Relaxed structures from a DFT study of IrH(CO)4 adsorbed on Ir(111) precovered with 5.8 CO per nm²

They can include metastable forms and reference structures, such as a clean host or a free molecule. Learned potentials proposed many of the starting structures, and made any amorphous part.

A slab (C10HIr97O10), relaxed in rev-vdW-DF2 with the first 64 atoms held:
118
Lattice="10.9144 0 0 -5.4572 9.4522 0 0 0 30" pbc="T T F"
Ir 1.364 0.788 6
Ir 4.093 0.788 6
Ir 6.822 0.788 6
Ir 9.55 0.788 6
Ir 0 3.151 6
Ir 2.729 3.151 6
Ir 5.457 3.151 6
Ir 8.186 3.151 6
Ir -1.364 5.514 6
Ir 1.364 5.514 6
Ir 4.093 5.514 6
Ir 6.822 5.514 6
Ir -2.729 7.877 6
Ir 0 7.877 6
Ir 2.729 7.877 6
Ir 5.457 7.877 6
Ir 0 0 8.228
Ir 2.729 0 8.228
Ir 5.457 0 8.228
Ir 8.186 0 8.228
Ir -1.364 2.363 8.228
Ir 1.364 2.363 8.228
Ir 4.093 2.363 8.228
Ir 6.822 2.363 8.228
Ir -2.729 4.726 8.228
Ir 0 4.726 8.228
Ir 2.729 4.726 8.228
Ir 5.457 4.726 8.228
Ir -4.093 7.089 8.228
Ir -1.364 7.089 8.228
Ir 1.364 7.089 8.228
Ir 4.093 7.089 8.228
Ir 0 1.575 10.456
Ir 2.729 1.575 10.456
Ir 5.457 1.575 10.456
Ir 8.186 1.575 10.456
Ir -1.364 3.938 10.456
Ir 1.364 3.938 10.456
Ir 4.093 3.938 10.456
Ir 6.822 3.938 10.456
Ir -2.729 6.301 10.456
Ir 0 6.301 10.456
Ir 2.729 6.301 10.456
Ir 5.457 6.301 10.456
Ir -4.093 8.665 10.456
Ir -1.364 8.665 10.456
Ir 1.364 8.665 10.456
Ir 4.093 8.665 10.456
Ir 1.364 0.788 12.684
Ir 4.093 0.788 12.684
Ir 6.822 0.788 12.684
Ir 9.55 0.788 12.684
Ir 0 3.151 12.684
Ir 2.729 3.151 12.684
Ir 5.457 3.151 12.684
Ir 8.186 3.151 12.684
Ir -1.364 5.514 12.684
Ir 1.364 5.514 12.684
Ir 4.093 5.514 12.684
Ir 6.822 5.514 12.684
Ir -2.729 7.877 12.684
Ir 0 7.877 12.684
Ir 2.729 7.877 12.684
Ir 5.457 7.877 12.684
Ir 8.2 0.005 14.901
Ir -1.352 2.351 14.907
Ir 1.364 2.367 14.924
Ir 4.096 2.381 14.883
Ir 6.825 2.373 14.879
Ir -2.719 4.722 14.894
Ir 0.008 4.722 14.884
Ir 2.736 4.733 14.943
Ir 5.451 4.728 14.92
Ir -4.081 7.069 14.911
Ir -1.363 7.093 14.908
Ir 1.374 7.081 14.886
Ir 4.099 7.071 14.936
Ir -5.447 9.435 14.898
Ir -2.717 9.441 14.891
Ir 0.012 9.443 14.883
Ir 2.772 1.554 17.036
Ir -1.341 3.929 17.04
Ir 0.013 6.308 17.039
Ir -4.048 8.649 17.042
Ir 1.366 8.653 17.039
Ir 5.459 1.556 17.082
Ir 6.847 3.927 17.104
Ir 4.094 8.677 17.107
Ir 8.214 1.568 17.217
Ir 0.065 1.542 17.261
Ir 1.334 3.937 17.264
Ir 4.09 3.908 17.26
Ir -2.679 6.268 17.274
Ir 2.702 6.341 17.298
Ir 5.496 6.303 17.261
Ir -1.335 8.688 17.29
C 6.789 2.338 18.511
H 4.172 8.527 18.813
C 4.036 3.735 19.105
C 1.03 4.038 19.085
C -2.414 6.1 19.098
C 5.57 6.37 19.102
C 2.498 6.568 19.115
C -1.194 8.89 19.124
C 0.533 1.158 19.154
Ir 9.451 0.738 19.493
O 6.626 2.38 19.703
O 1.441 1.134 19.914
O 0.818 4.12 20.219
O -2.22 5.999 20.232
O 3.967 3.64 20.253
O 5.606 6.43 20.257
O 2.366 6.735 20.253
O -1.084 9.025 20.265
C 9.161 2.294 20.538
C 4.093 9.196 21.103
O 9.039 3.186 21.247
O 4.128 8.623 22.097

A slab (C10HIr97O10), relaxed in rev-vdW-DF2 with the first 64 atoms held:
118
Lattice="10.9144 0 0 -5.4572 9.4522 0 0 0 30" pbc="T T F"
Ir 1.364 0.788 6
Ir 4.093 0.788 6
Ir 6.822 0.788 6
Ir 9.55 0.788 6
Ir 0 3.151 6
Ir 2.729 3.151 6
Ir 5.457 3.151 6
Ir 8.186 3.151 6
Ir -1.364 5.514 6
Ir 1.364 5.514 6
Ir 4.093 5.514 6
Ir 6.822 5.514 6
Ir -2.729 7.877 6
Ir 0 7.877 6
Ir 2.729 7.877 6
Ir 5.457 7.877 6
Ir 0 0 8.228
Ir 2.729 0 8.228
Ir 5.457 0 8.228
Ir 8.186 0 8.228
Ir -1.364 2.363 8.228
Ir 1.364 2.363 8.228
Ir 4.093 2.363 8.228
Ir 6.822 2.363 8.228
Ir -2.729 4.726 8.228
Ir 0 4.726 8.228
Ir 2.729 4.726 8.228
Ir 5.457 4.726 8.228
Ir -4.093 7.089 8.228
Ir -1.364 7.089 8.228
Ir 1.364 7.089 8.228
Ir 4.093 7.089 8.228
Ir 0 1.575 10.456
Ir 2.729 1.575 10.456
Ir 5.457 1.575 10.456
Ir 8.186 1.575 10.456
Ir -1.364 3.938 10.456
Ir 1.364 3.938 10.456
Ir 4.093 3.938 10.456
Ir 6.822 3.938 10.456
Ir -2.729 6.301 10.456
Ir 0 6.301 10.456
Ir 2.729 6.301 10.456
Ir 5.457 6.301 10.456
Ir -4.093 8.665 10.456
Ir -1.364 8.665 10.456
Ir 1.364 8.665 10.456
Ir 4.093 8.665 10.456
Ir 1.364 0.788 12.684
Ir 4.093 0.788 12.684
Ir 6.822 0.788 12.684
Ir 9.55 0.788 12.684
Ir 0 3.151 12.684
Ir 2.729 3.151 12.684
Ir 5.457 3.151 12.684
Ir 8.186 3.151 12.684
Ir -1.364 5.514 12.684
Ir 1.364 5.514 12.684
Ir 4.093 5.514 12.684
Ir 6.822 5.514 12.684
Ir -2.729 7.877 12.684
Ir 0 7.877 12.684
Ir 2.729 7.877 12.684
Ir 5.457 7.877 12.684
Ir 0 0 14.897
Ir 2.737 0 14.886
Ir 8.198 0.001 14.894
Ir 9.551 2.347 14.925
Ir 1.355 2.37 14.923
Ir 4.099 2.386 14.884
Ir 6.84 2.373 14.921
Ir 0.004 4.713 14.891
Ir 2.74 4.733 14.942
Ir 5.453 4.732 14.941
Ir 8.185 4.712 14.891
Ir -1.36 7.096 14.89
Ir 1.382 7.077 14.881
Ir 4.096 7.078 14.937
Ir 6.81 7.074 14.881
Ir -0.003 9.451 14.886
Ir 2.78 1.554 17.026
Ir 5.43 1.557 17.026
Ir -2.692 6.304 17.036
Ir -0.014 6.305 17.04
Ir -4.041 8.639 17.028
Ir 1.34 8.648 17.022
Ir -1.354 3.944 17.052
Ir 4.101 8.678 17.097
Ir 1.333 3.946 17.247
Ir 0.091 1.536 17.303
Ir 8.125 1.542 17.305
Ir 4.102 3.9 17.266
Ir 6.872 3.945 17.262
Ir 2.7 6.346 17.294
Ir 5.499 6.343 17.278
Ir -1.352 8.651 17.303
H 4.103 8.646 18.82
C 0.752 1.154 19.106
C 7.462 1.162 19.108
C 4.106 3.72 19.108
C 1.12 4.067 19.076
C 7.093 4.072 19.088
C 2.546 6.597 19.112
C 5.663 6.598 19.096
C -1.348 8.581 19.147
Ir 9.565 0.842 19.571
O 1.673 1.135 19.848
O 6.544 1.145 19.854
O 0.991 4.159 20.222
O 7.231 4.168 20.233
O 5.761 6.789 20.234
O 4.108 3.621 20.259
O 2.453 6.787 20.251
O -1.346 8.511 20.299
C 9.566 2.328 20.748
C 4.114 9.228 21.131
O -1.346 3.124 21.572
O 4.119 8.621 22.105

A slab (C10HIr97O10), relaxed in rev-vdW-DF2 with the first 64 atoms held:
118
Lattice="10.9144 0 0 -5.4572 9.4522 0 0 0 30" pbc="T T F"
Ir 1.364 0.788 6
Ir 4.093 0.788 6
Ir 6.822 0.788 6
Ir 9.55 0.788 6
Ir 0 3.151 6
Ir 2.729 3.151 6
Ir 5.457 3.151 6
Ir 8.186 3.151 6
Ir -1.364 5.514 6
Ir 1.364 5.514 6
Ir 4.093 5.514 6
Ir 6.822 5.514 6
Ir -2.729 7.877 6
Ir 0 7.877 6
Ir 2.729 7.877 6
Ir 5.457 7.877 6
Ir 0 0 8.228
Ir 2.729 0 8.228
Ir 5.457 0 8.228
Ir 8.186 0 8.228
Ir -1.364 2.363 8.228
Ir 1.364 2.363 8.228
Ir 4.093 2.363 8.228
Ir 6.822 2.363 8.228
Ir -2.729 4.726 8.228
Ir 0 4.726 8.228
Ir 2.729 4.726 8.228
Ir 5.457 4.726 8.228
Ir -4.093 7.089 8.228
Ir -1.364 7.089 8.228
Ir 1.364 7.089 8.228
Ir 4.093 7.089 8.228
Ir 0 1.575 10.456
Ir 2.729 1.575 10.456
Ir 5.457 1.575 10.456
Ir 8.186 1.575 10.456
Ir -1.364 3.938 10.456
Ir 1.364 3.938 10.456
Ir 4.093 3.938 10.456
Ir 6.822 3.938 10.456
Ir -2.729 6.301 10.456
Ir 0 6.301 10.456
Ir 2.729 6.301 10.456
Ir 5.457 6.301 10.456
Ir -4.093 8.665 10.456
Ir -1.364 8.665 10.456
Ir 1.364 8.665 10.456
Ir 4.093 8.665 10.456
Ir 1.364 0.788 12.684
Ir 4.093 0.788 12.684
Ir 6.822 0.788 12.684
Ir 9.55 0.788 12.684
Ir 0 3.151 12.684
Ir 2.729 3.151 12.684
Ir 5.457 3.151 12.684
Ir 8.186 3.151 12.684
Ir -1.364 5.514 12.684
Ir 1.364 5.514 12.684
Ir 4.093 5.514 12.684
Ir 6.822 5.514 12.684
Ir -2.729 7.877 12.684
Ir 0 7.877 12.684
Ir 2.729 7.877 12.684
Ir 5.457 7.877 12.684
Ir 8.193 0.002 14.906
Ir -1.349 2.356 14.91
Ir 1.365 2.366 14.918
Ir 4.09 2.374 14.88
Ir 6.83 2.362 14.877
Ir -2.702 4.729 14.903
Ir 0.017 4.727 14.92
Ir 2.73 4.727 14.946
Ir 5.449 4.717 14.885
Ir -4.083 7.081 14.879
Ir -1.363 7.085 14.946
Ir 1.363 7.072 14.915
Ir 4.086 7.083 14.907
Ir -2.713 9.449 14.88
Ir 0.008 9.43 14.894
Ir 5.458 9.448 14.892
Ir 2.781 1.566 17.023
Ir 6.858 3.946 17.037
Ir 5.484 6.295 17.028
Ir -4.07 8.633 17.028
Ir 1.385 8.64 17.047
Ir 5.487 1.564 17.1
Ir -1.365 3.911 17.06
Ir 4.123 8.655 17.123
Ir 0.065 1.541 17.229
Ir 8.191 1.579 17.28
Ir 1.377 3.907 17.265
Ir 4.161 3.912 17.283
Ir -2.763 6.273 17.301
Ir 0.002 6.295 17.262
Ir 2.776 6.323 17.289
Ir -1.367 8.7 17.276
C 6.701 1.522 18.687
H 4.293 8.521 18.832
C 0.588 1.103 19.104
C 4.414 3.808 19.114
C 1.369 3.861 19.11
C -3.105 6.218 19.117
C -0.088 6.351 19.107
C 2.913 6.453 19.119
C -1.384 8.975 19.109
Ir 9.531 0.747 19.498
O 1.523 1.038 19.833
O 6.604 1.481 19.874
O -3.345 6.198 20.249
O -1.376 9.144 20.25
O 4.585 3.743 20.254
O 1.368 3.858 20.266
O -0.157 6.393 20.26
O 3.019 6.536 20.268
C 9.236 2.393 20.391
O -1.845 3.385 20.942
C 4.204 9.258 21.14
O 4.271 8.716 22.15

A slab (C10HIr97O10), relaxed in rev-vdW-DF2 with the first 64 atoms held:
118
Lattice="10.9144 0 0 -5.4572 9.4522 0 0 0 30" pbc="T T F"
Ir 1.364 0.788 6
Ir 4.093 0.788 6
Ir 6.822 0.788 6
Ir 9.55 0.788 6
Ir 0 3.151 6
Ir 2.729 3.151 6
Ir 5.457 3.151 6
Ir 8.186 3.151 6
Ir -1.364 5.514 6
Ir 1.364 5.514 6
Ir 4.093 5.514 6
Ir 6.822 5.514 6
Ir -2.729 7.877 6
Ir 0 7.877 6
Ir 2.729 7.877 6
Ir 5.457 7.877 6
Ir 0 0 8.228
Ir 2.729 0 8.228
Ir 5.457 0 8.228
Ir 8.186 0 8.228
Ir -1.364 2.363 8.228
Ir 1.364 2.363 8.228
Ir 4.093 2.363 8.228
Ir 6.822 2.363 8.228
Ir -2.729 4.726 8.228
Ir 0 4.726 8.228
Ir 2.729 4.726 8.228
Ir 5.457 4.726 8.228
Ir -4.093 7.089 8.228
Ir -1.364 7.089 8.228
Ir 1.364 7.089 8.228
Ir 4.093 7.089 8.228
Ir 0 1.575 10.456
Ir 2.729 1.575 10.456
Ir 5.457 1.575 10.456
Ir 8.186 1.575 10.456
Ir -1.364 3.938 10.456
Ir 1.364 3.938 10.456
Ir 4.093 3.938 10.456
Ir 6.822 3.938 10.456
Ir -2.729 6.301 10.456
Ir 0 6.301 10.456
Ir 2.729 6.301 10.456
Ir 5.457 6.301 10.456
Ir -4.093 8.665 10.456
Ir -1.364 8.665 10.456
Ir 1.364 8.665 10.456
Ir 4.093 8.665 10.456
Ir 1.364 0.788 12.684
Ir 4.093 0.788 12.684
Ir 6.822 0.788 12.684
Ir 9.55 0.788 12.684
Ir 0 3.151 12.684
Ir 2.729 3.151 12.684
Ir 5.457 3.151 12.684
Ir 8.186 3.151 12.684
Ir -1.364 5.514 12.684
Ir 1.364 5.514 12.684
Ir 4.093 5.514 12.684
Ir 6.822 5.514 12.684
Ir -2.729 7.877 12.684
Ir 0 7.877 12.684
Ir 2.729 7.877 12.684
Ir 5.457 7.877 12.684
Ir 8.194 0.001 14.91
Ir 1.361 2.357 14.898
Ir 4.104 2.377 14.876
Ir 6.824 2.376 14.881
Ir 9.553 2.354 14.906
Ir -2.719 4.728 14.896
Ir 0.005 4.732 14.887
Ir 2.743 4.748 14.91
Ir 5.447 4.729 14.925
Ir -1.359 7.085 14.944
Ir 1.361 7.082 14.912
Ir 4.099 7.082 14.933
Ir 6.828 7.075 14.905
Ir -2.716 9.431 14.887
Ir 0.013 9.43 14.886
Ir 5.463 9.438 14.896
Ir 2.757 1.566 17.02
Ir -1.329 3.917 17.043
Ir 1.367 3.912 17.037
Ir -4.06 8.666 17.043
Ir 5.457 1.557 17.077
Ir 6.841 3.926 17.107
Ir 1.369 8.664 17.054
Ir 4.105 8.699 17.118
Ir 8.209 1.576 17.222
Ir 0.075 1.583 17.258
Ir 4.063 3.905 17.268
Ir -2.721 6.273 17.252
Ir 0.019 6.258 17.278
Ir 2.725 6.326 17.281
Ir 5.48 6.302 17.251
Ir -1.346 8.704 17.285
C 6.763 2.352 18.513
H 4.229 8.601 18.827
C 3.898 3.707 19.105
C 0.042 5.821 19.077
C -2.707 6.248 19.102
C 5.467 6.326 19.097
C 2.651 6.58 19.105
C -1.245 8.945 19.119
C 0.528 1.436 19.171
Ir 9.476 0.821 19.498
O 6.59 2.401 19.704
O 1.393 1.587 19.963
O 3.778 3.6 20.247
O 0.063 5.496 20.187
O 2.601 6.785 20.242
O -2.68 6.256 20.256
O 5.433 6.346 20.252
O -1.159 9.092 20.261
C 9.14 2.393 20.495
C 4.194 9.31 21.12
O -1.901 3.321 21.157
O 4.278 8.75 22.118

A slab (C10HIr97O10), relaxed in rev-vdW-DF2 with the first 64 atoms held:
118
Lattice="10.9144 0 0 -5.4572 9.4522 0 0 0 35" pbc="T T F"
Ir 1.364 0.788 6
Ir 4.093 0.788 6
Ir 6.822 0.788 6
Ir 9.55 0.788 6
Ir 0 3.151 6
Ir 2.729 3.151 6
Ir 5.457 3.151 6
Ir 8.186 3.151 6
Ir -1.364 5.514 6
Ir 1.364 5.514 6
Ir 4.093 5.514 6
Ir 6.822 5.514 6
Ir -2.729 7.877 6
Ir 0 7.877 6
Ir 2.729 7.877 6
Ir 5.457 7.877 6
Ir 0 0 8.228
Ir 2.729 0 8.228
Ir 5.457 0 8.228
Ir 8.186 0 8.228
Ir -1.364 2.363 8.228
Ir 1.364 2.363 8.228
Ir 4.093 2.363 8.228
Ir 6.822 2.363 8.228
Ir -2.729 4.726 8.228
Ir 0 4.726 8.228
Ir 2.729 4.726 8.228
Ir 5.457 4.726 8.228
Ir -4.093 7.089 8.228
Ir -1.364 7.089 8.228
Ir 1.364 7.089 8.228
Ir 4.093 7.089 8.228
Ir 0 1.575 10.456
Ir 2.729 1.575 10.456
Ir 5.457 1.575 10.456
Ir 8.186 1.575 10.456
Ir -1.364 3.938 10.456
Ir 1.364 3.938 10.456
Ir 4.093 3.938 10.456
Ir 6.822 3.938 10.456
Ir -2.729 6.301 10.456
Ir 0 6.301 10.456
Ir 2.729 6.301 10.456
Ir 5.457 6.301 10.456
Ir -4.093 8.665 10.456
Ir -1.364 8.665 10.456
Ir 1.364 8.665 10.456
Ir 4.093 8.665 10.456
Ir 1.364 0.788 12.684
Ir 4.093 0.788 12.684
Ir 6.822 0.788 12.684
Ir 9.55 0.788 12.684
Ir 0 3.151 12.684
Ir 2.729 3.151 12.684
Ir 5.457 3.151 12.684
Ir 8.186 3.151 12.684
Ir -1.364 5.514 12.684
Ir 1.364 5.514 12.684
Ir 4.093 5.514 12.684
Ir 6.822 5.514 12.684
Ir -2.729 7.877 12.684
Ir 0 7.877 12.684
Ir 2.729 7.877 12.684
Ir 5.457 7.877 12.684
Ir 5.45 0.003 14.928
Ir -1.354 2.375 14.9
Ir 1.371 2.371 14.909
Ir 4.106 2.352 14.899
Ir 6.82 2.352 14.896
Ir -2.717 4.724 14.895
Ir 0.002 4.71 14.924
Ir 2.729 4.723 14.899
Ir 5.458 4.732 14.896
Ir -1.36 7.09 14.9
Ir 1.368 7.086 14.892
Ir 4.108 7.095 14.926
Ir 6.813 7.081 14.901
Ir -2.717 9.446 14.906
Ir 2.733 9.449 14.898
Ir 5.452 9.446 14.908
Ir 8.198 1.574 17.044
Ir 4.107 3.937 17.045
Ir 6.832 3.928 17.038
Ir 0.021 1.563 17.057
Ir 2.728 1.561 17.063
Ir -2.719 6.298 17.051
Ir 0.024 6.306 17.057
Ir 2.715 6.303 17.062
Ir 1.382 8.638 17.065
Ir -4.082 8.669 17.056
Ir 5.475 1.59 17.294
Ir -1.378 3.932 17.301
Ir 1.404 3.931 17.304
Ir 5.483 6.275 17.297
Ir -1.366 8.637 17.293
Ir 4.09 8.683 17.306
C 5.568 1.747 19.132
C -1.55 3.931 19.14
C 1.599 3.911 19.139
C 5.576 6.111 19.134
C -1.452 8.494 19.132
C 4.012 8.838 19.143
O 5.629 1.847 20.282
O -1.661 3.932 20.29
O 1.732 3.895 20.287
O 5.636 6.002 20.283
O -1.506 8.404 20.283
O 3.961 8.939 20.293
H 3.274 1.698 22.872
O 0.39 3.195 23.305
O -2.686 7.951 23.406
C 1.225 2.53 23.734
C -2.729 9.031 23.799
Ir 2.678 1.426 24.371
C 4.323 2.278 24.918
O 5.311 2.801 25.189
C 1.971 1.104 26.171
O 1.563 0.908 27.224

A slab (C6Ir96O6), relaxed in rev-vdW-DF2 with the first 64 atoms held:
108
Lattice="10.9144 0 0 -5.4572 9.4522 0 0 0 30" pbc="T T F"
Ir 1.364 0.788 6
Ir 4.093 0.788 6
Ir 6.822 0.788 6
Ir 9.55 0.788 6
Ir 0 3.151 6
Ir 2.729 3.151 6
Ir 5.457 3.151 6
Ir 8.186 3.151 6
Ir -1.364 5.514 6
Ir 1.364 5.514 6
Ir 4.093 5.514 6
Ir 6.822 5.514 6
Ir -2.729 7.877 6
Ir 0 7.877 6
Ir 2.729 7.877 6
Ir 5.457 7.877 6
Ir 0 0 8.228
Ir 2.729 0 8.228
Ir 5.457 0 8.228
Ir 8.186 0 8.228
Ir -1.364 2.363 8.228
Ir 1.364 2.363 8.228
Ir 4.093 2.363 8.228
Ir 6.822 2.363 8.228
Ir -2.729 4.726 8.228
Ir 0 4.726 8.228
Ir 2.729 4.726 8.228
Ir 5.457 4.726 8.228
Ir -4.093 7.089 8.228
Ir -1.364 7.089 8.228
Ir 1.364 7.089 8.228
Ir 4.093 7.089 8.228
Ir 0 1.575 10.456
Ir 2.729 1.575 10.456
Ir 5.457 1.575 10.456
Ir 8.186 1.575 10.456
Ir -1.364 3.938 10.456
Ir 1.364 3.938 10.456
Ir 4.093 3.938 10.456
Ir 6.822 3.938 10.456
Ir -2.729 6.301 10.456
Ir 0 6.301 10.456
Ir 2.729 6.301 10.456
Ir 5.457 6.301 10.456
Ir -4.093 8.665 10.456
Ir -1.364 8.665 10.456
Ir 1.364 8.665 10.456
Ir 4.093 8.665 10.456
Ir 1.364 0.788 12.684
Ir 4.093 0.788 12.684
Ir 6.822 0.788 12.684
Ir 9.55 0.788 12.684
Ir 0 3.151 12.684
Ir 2.729 3.151 12.684
Ir 5.457 3.151 12.684
Ir 8.186 3.151 12.684
Ir -1.364 5.514 12.684
Ir 1.364 5.514 12.684
Ir 4.093 5.514 12.684
Ir 6.822 5.514 12.684
Ir -2.729 7.877 12.684
Ir 0 7.877 12.684
Ir 2.729 7.877 12.684
Ir 5.457 7.877 12.684
Ir -1.361 2.37 14.872
Ir 1.381 2.38 14.899
Ir 4.1 2.382 14.899
Ir 6.814 2.38 14.898
Ir 0.016 4.729 14.895
Ir 8.174 4.726 14.897
Ir -1.361 7.095 14.908
Ir 1.376 7.072 14.892
Ir 4.094 7.057 14.914
Ir 6.816 7.07 14.893
Ir -5.448 9.441 14.885
Ir 2.725 9.441 14.887
Ir -2.713 9.451 14.908
Ir -0.01 9.451 14.905
Ir 2.738 4.729 14.963
Ir 5.455 4.728 14.961
Ir 8.218 1.543 17.05
Ir -1.351 3.922 17.041
Ir -0.009 1.549 17.052
Ir 2.732 1.549 17.057
Ir 5.479 1.548 17.056
Ir -2.697 6.3 17.052
Ir -0.013 6.299 17.052
Ir -4.092 8.684 17.05
Ir 1.381 8.686 17.051
Ir 4.104 8.695 17.051
Ir 1.325 3.904 17.29
Ir 4.108 3.889 17.269
Ir 6.891 3.899 17.299
Ir 2.702 6.344 17.287
Ir 5.5 6.341 17.282
Ir -1.355 8.658 17.304
C 4.112 3.711 19.11
C 1.043 3.784 19.114
C 7.183 3.776 19.119
C 2.554 6.56 19.117
C 5.667 6.554 19.112
C -1.343 8.644 19.149
O 4.116 3.608 20.262
O 0.861 3.709 20.252
O 7.375 3.698 20.256
O 2.456 6.689 20.262
O 5.781 6.68 20.255
O -1.335 8.631 20.304
